DFT results

* bare NiAl(110), S atom (bonded to C, and to Al and Ni of the surface) of intact adsorbed COS, coverage 1.08 per nm²: r2SCAN+rVV10 (remark: at best metastable, as a reacted form is lower) bond length S-C 1.78 Å, bond length S-Al (to the surface) 2.35 Å, bond length S-Ni (to the surface) 2.36 Å, height above the adsorbate-free surface's top heavy atom 1.9 Å
* half-monolayer (2×1) phase of O in triply coordinated sites on Mo(110), S atom (in C4H9S; bonded to C, and to 3 Mo of the surface) of reacted BuSH (split into C4H9S (on Mo) and H (on Mo)), coverage 0.89 per nm²: r2SCAN+rVV10 (remark: other products may be lower) bond length S-C 1.85 Å, shortest bond length S-Mo (to the surface) 2.37 Å, longest bond length S-Mo (to the surface) 2.47 Å, height above the adsorbate-free surface's top heavy atom 0.7 Å